Formula  Case  Method  Remark  E_TS − E_IS, with the adsorbed reactant as initial state [eV]
reaction MoHCp(CO)3* → MoH(cyclo[CCHCHCHCH])(CO)3* + H* on Mo(110) precovered with 1.7 (Cp) per nm²  in-plane cell area 1.75 nm²  rev-vdW-DF2  this method missed its lab check on clean surfaces' barriers; an adsorbed state may be short-lived; it may split as it lands; the barrier may be too high, as the path starts above the reactants' lowest state  1.83
H abstraction from adsorbed BH2OC(CF3)(CHC(CF3)(O)), giving BHOC(CF3)(CHC(CF3)(O))* + H*, on Rh(211)  -  rev-vdW-DF2  this method missed its lab check; a lower, chelated state may have been missed  0.18
reaction CH3CH2I* → CH2CH2I* + H* on Ru(0001) precovered with 0.6 p-cymene per nm²  1.59 nm² cell, cymene: p-cymene  r2SCAN+rVV10//rev-vdW-DF2  the same calculation in rev-vdW-DF2 missed its lab check on clean surfaces' barriers; the saddle is mainly another motion than the bond's breaking; a reactant or product has no intact minimum; further bonds break past the saddle  0.23
bond scission of adsorbed C2H5 that gives C2H4* and H* on iridium (100)  -  r2SCAN+rVV10//rev-vdW-DF2  the same calculation in rev-vdW-DF2 missed its lab check  0.21